Simulation summary

At the r2SCAN+U level, nickel molybdate (NiMoO4) (No. 63) shows a distance to the next valence band of its spin of 0.04 eV.

According to r2SCAN, Pb2BaTeO6 (No. 14) has a formation energy of -1.66 eV/atom.

According to r2SCAN, GaPdRhZr (No. 216) has a permittivity at 633 nm (ε1) of 6.3 and a permittivity at 633 nm (ε2) of 11.

At the r2SCAN+U level, Fe4CoLa3Sr2O15 (No. 160) shows a field gradient Vzz (Co) of 0.20 ×10²¹ V/m², a field gradient's asymmetry (Co) of 0.00, a quadrupole coupling size (Co) of 1.99 MHz and a highest NQR line (Co) of 0.426 MHz.

According to r2SCAN+rVV10, Rb5Cl2F3 (No. 12) has a volume of 27.2 Å³/atom.

According to r2SCAN+U, Cr2FeSrO8 (No. 12) has a gap slope with pressure of -39.8 meV/GPa, a calculated gap slope with log volume of 2.73 eV, a calculated least direct gap slope with log volume of 2.24 eV, a log moment slope with log volume of -0.15 and a hydrostatic bulk modulus of 68.6 GPa.

At the r2SCAN+U+rVV10 level, NpCu2I6 (No. 12) shows a states at the Fermi level of 0.47 per eV per atom.

At the r2SCAN+rVV10 level, C12H17NO6 (No. 4) shows a volume of 8.4 Å³/atom.

At the r2SCAN level, SnAu2Sr3 (No. 123) shows an electrons per atom (filled shells, Au 5d) of 9.9, a band centre from the Fermi level (filled shells, Au 5d) of -4.57 eV, an electrons per atom (filled shells, Sn 5s) of 1.8, a band centre from the Fermi level (filled shells, Sn 5s) of -6.91 eV, an electrons per atom (filled shells, Sn 5p) of 3.5 and a band centre from the Fermi level (filled shells, Sn 5p) of -1.53 eV.

At the r2SCAN level, Zr3C2S (No. 194) shows a mean Bader basin volume (Zr) of 12.3 Å³, a mean Bader basin volume (C) of 15.0 Å³ and a mean Bader basin volume (S) of 21.5 Å³.

According to r2SCAN, Sr3Si4 (No. 136) has a distance to the next valence band of 0.00 eV.

According to r2SCAN+rVV10, AgCuBaSb2 (No. 119) has a volume of 25.6 Å³/atom.